DFT results

We ran r2SCAN on ZrO2 + 6.25 at.% Ti (cation basis), orthorhombic Pbca, antipolar (coherent with the (111) plane of the polar phase at -1% biaxial strain, in its own most stable orientation, one SQS supercell (Zr30Ti2O64)) (remark: not checked against measurements) and found that its min(apc, bpc, cpc) is 5.013 Å, its intermediate axis length of the pseudocubic unit cell is 5.068 Å and its largest of the three pseudocubic cell lengths is 5.245 Å. We ran r2SCAN molecular dynamics on one impact of a neutral 4 eV Xe atom on bare Pt(111) slab (θi = 45° from the normal, impact parameters b1 = 0.92 Å and b2 = 1.05 Å (both top-layer Pt), Ts = 0 K, depth = 0 at the topmost host atom, negative above) (remark: one trajectory, not a mean) and found that its ΔE_pot(t = 400.1 fs) is 0.79 eV. We ran DD-RSH-CAM on chromium at the boron position in h-BN in P63/mmc, #194 (remark: this method missed its lab check) and found that its most positive stable charge state is 1 e. We ran CCSD(T)//PBE0-D3(BJ) on the gas-phase reaction BMe2Et → BHMe2 + C2H4 (remark: not checked against measurements) and found that its reaction enthalpy at 298 K is 133.0 kJ/mol. We ran r2SCAN ΔSCF on an O atom (bonded to 4 Hf at 2.09 to 2.55 Å and 1 Ti at 2.42 Å; 2.4 Å into the amorphous HfO2 from the electrode's outer plane) in a stack of amorphous HfO2 film with Ti3AlC(001) top and bottom electrodes (remark: atoms' shifts narrowly missed their lab check; one small model of the interface; the stack's own moments are left out; the oxide's binding energies are probably too high) and found that its binding energy of the oxygen 1s core level from the Fermi energy, calibrated using one experimental line is 532.17 eV. When the reaction Ga* + PMe3(g) → Ga(PMe3)* at a top Ga atom (originally bonded to 3 F and 2 O) on surface-fluorinated β-Ga2O3(010), 11.6 F nm⁻² (surface unit cell of 1.37 nm²) is calculated with rev-vdW-DF2//r2SCAN+rVV10 (remark: not checked against measurements; the surface is metastable, as it has a lower form), the ligand uptake energy (negative = exothermic) is -2.26 eV. When gas-phase silyl group transfer between BCl3 and SiH2Cl2 producing BCl2SiHCl2 and HCl is calculated with ωB97X-D3(BJ), the length of the newly formed B–Si bond in the first product is 2.01 Å, the Mayer's bond order for the new boron-silicon bond in the first-listed product is 0.89, the q_Hirshfeld(B) in product 1 is 0.06 e, the H-Cl distance (new bond, second product) is 1.28 Å and the Mayer bond order between the newly bonded H and Cl atoms in the second product is 0.99. We ran r2SCAN on ZrCu4Ag in F-43m, #216 (crystal structure from r2SCAN) and found that its resistivity–mean free path product, constant-λ approximation is 11.6 ×10⁻¹⁶ Ω m². When the rutile phase of TiO2 (pseudomorphic (001) layer, equibiaxial strain +3%, crystal symmetry I-4) is calculated with r2SCAN+rVV10 (remark: not checked against measurements), the E(strained) − E(stress-free) is 56.6 meV per formula unit and the avg. in-plane stress (tensile +, compressive −) is 8.5 GPa. We ran a collision-limit estimate on ωB97M(2)//PBE0-D3(BJ) on the gas-phase reaction [BeI2]2 → 2 BeI2 (remark: not checked against measurements) and found that its upper limit of log10 k∞ (k∞ in s⁻¹) at 200 °C is 7.4, its upper limit of log10 k∞ (k∞ in s⁻¹) at 300 °C is 9.2 and its upper limit of log10 k∞ (k∞ in s⁻¹) at 400 °C is 10.5. When AlCl3 adsorbed on a β-Si3N4(0001) surface terminated with 6.0 OH nm⁻² and 6.0 NH nm⁻² (undissociated, 0.67 molecules/nm²) is calculated with r2SCAN+rVV10 (remark: the surface is metastable, as it has a lower form; a bond of the surface opens), the substrate deformation energy E_def,sub is 1.54 eV, the molecular deformation energy on adsorption is 0.69 eV, the interaction energy (E_int) of the distorted fragments, adsorbate and surface is -4.45 eV, the adsorption energy contribution from nonlocal vdW correlation is -0.31 eV, the change in zero-point vibrational energy on adsorption is 0.03 eV and the maximum harmonic frequency of the adsorbate is 544 cm-1. We ran ωB97X-D3(BJ) on the gas-phase insertion WF6 + SiCl2 → W(SiCl2F)F5 and found that its entropy of activation at 298 K and 1 bar (singlet pathway, from separated reactants) is -147.5 J/(mol K) and its zero-point energy correction to the activation enthalpy from separated reactants (singlet pathway) is 2.2 kJ/mol. When the Cu(acac)2 + AlH3 → CuH(acac) + AlH2(acac) ligand-transfer reaction in the gas phase (acac: acetylacetonate) is calculated with ωB97X-D3(BJ), the transition-state entropy at 298 K and 1 bar (relative to the separated reactants, doublet path, step 1 of 2) is -155.6 J/(mol K) and the zero-point contribution to the transition-state enthalpy (relative to the separated reactants, doublet path, step 1 of 2) is 10.1 kJ/mol. When the gas-phase dissociative ionization e⁻ + GeH2Br → GeH2⁺ (as loosely held pieces) + Br + 2 e⁻ is calculated with ωB97M-V//ωB97X-D3(BJ) (remark: not checked against measurements), the thermodynamic energy threshold E_thr at 0 K is 11.07 eV. When fluorinated rutile SnO2(110), with 4.7 terminal F and 4.7 bridging F per nm², after replacing 0.8 O per nm² by 2 F each (1.29 nm² cell) is calculated with r2SCAN+rVV10 (remark: a rebuilt layer, which a real surface needn't reach; sensitive to the slab's thickness), the E_HOMO of the slab's top half (vs. vacuum level) is -9.35 eV and the CBM of the slab's upper half vs. vacuum is -7.51 eV. We ran B2GP-PLYP-D3(BJ)//ωB97X-D3(BJ) on the gas-phase dissociation VO(OiPr) → V(OiPr) + O (remark: not checked against measurements) and found that its bond dissociation energy at 0 K is 6.69 eV. We ran r2SCAN+rVV10 on a short-circuited Mo(110)/Hf0.5Zr0.5O2(001)/Mo(110) capacitor with a polar Pca2_1 film (8 cation planes thick, ordered alloy, bcc Mo strained to fit the film, abrupt single-domain model, polarization counted from cubic fluorite, polarized from bottom to top, with one O vacancy in the outermost layer at the bottom interface, one per 79 Å², neutral cell, planes counted from the interface that the polarization points away from) (remark: not checked against measurements) and found that its average cation charge from Bader analysis in cation layer 7 is 2.66 e and its average cation charge from Bader analysis in cation layer 8 is 2.26 e. We ran r2SCAN on an O atom (bonded to 3 In and 1 Zn; 2.80 Å from the defect) at interstitial H (charge +1; as a hydroxyl; nearest metals Ga at 2.5 Å, Zn at 2.5 Å, Zn at 2.6 Å, Zn at 2.7 Å and In at 2.8 Å) in amorphous 1:1:4 indium-gallium-zinc oxide (remark: not checked against measurements; a learned potential made the glass; without the cell's charged background, about 0.2 eV higher per unit of positive charge; with the core hole its sign may differ) and found that its O 1s XPS binding energy shift (initial-state approximation) referenced to the mean of all O sites in the defect-free film is -0.07 eV and its initial-state O 1s core-level shift (CLS) from the same atom's binding energy in the pristine structure is 0.06 eV. When the mean line of the regular Ge atoms inside the Ge in a stack of pseudomorphic Ge on Si(001) is calculated with HSE06 ΔSCF (remark: one small model of the interface), the difference of the Ge 2p binding energy from that of gaseous GeH4 (the solid's counted from the valence band maximum of Ge, and the gas's from the vacuum level) is -7.30 eV. We ran HISS on amorphous InGaZnO4 with one O atom replaced by F (on O site, pre-defect bond distances 1.97 Å to Zn and 2.06/2.20/2.21 Å to In, EC − EF = 0, w.r.t. ½F2 and ½O2) (remark: a learned potential made the glass; not checked against measurements; one site in one model; the ion has left its site, so it's more like an interstitial near a neutral vacancy) and found that its formation energy in charge state -1 is -0.62 eV. When the dissociation of adsorbed N2H4 into adsorbed NH2NH and H on Mo(110) with 1.7 preadsorbed ethylbenzene molecules per nm² (1.75 nm² cell, PhEt: ethylbenzene) is calculated with r2SCAN+rVV10//rev-vdW-DF2 (remark: the same calculation in rev-vdW-DF2 missed its lab check on clean surfaces' barriers; the search may have missed a lower arrangement of the layer; any barrier to entering the layer is left out), the transition-state energy referenced to the vapor-phase reactant is -0.92 eV. When platinum at the carbon position in 4H-SiC (4H phase, neutral defect at the cubic (k) C site, averaged over crystal directions) is calculated with r2SCAN + T-matrix and Boltzmann transport (remark: this method missed its lab check), the κph (T = 300 K, n_def = 1 × 10¹⁷ cm⁻³) is 423 W/mK, the lattice component of the thermal conductivity at 300 K with 1 × 10¹⁸ defects per cm³ is 390 W/mK, the κL at 300 K with 1 × 10¹⁹ defects/cm³ is 280 W/mK and the lattice thermal conductivity κL (300 K, 1e20 defects/cm³) is 113 W/mK. When phosphorus at the oxygen position in monoclinic HfO2 in P21/c, #14 (3-fold O site, q = +5, relaxed to an off-site P_i–V_O-like geometry) is calculated with HSE06, the closest P···O contact distance among O atoms adjacent to P or to its site before relaxation is 1.56 Å, the P–O stretching force constant for the nearest O among the neighbors of P and of its initial site is 29.9 eV/Å², the d(P–O) for the 2nd closest O neighboring P or its starting site is 1.58 Å, the spring constant for stretching between phosphorus and the 2nd closest oxygen atom adjacent to it or to its initial position is 28.1 eV/Å², the P–O distance for the 3rd nearest O atom among the neighbors of P and of its initial site is 1.62 Å and the P–O stretching force constant for the 3rd nearest O among the neighbors of P and of its initial site is 21.4 eV/Å². We ran RPBE//rev-vdW-DF2 on the reaction of adsorbed MoF6 with adsorbed H to give adsorbed MoF5 and HF on the Si-terminated hexagonal MoSi2(10-11) surface (remark: the surface itself rearranges; only an estimate, as no saddle converged) and found that its activation energy Ea (reference: reactants adsorbed separately) is 0.95 eV.